DFT results

YbLuCo4 [I-4m2, #119]
functional: hybrid DFT (HSE06)
calculated band gap: 0.00 eV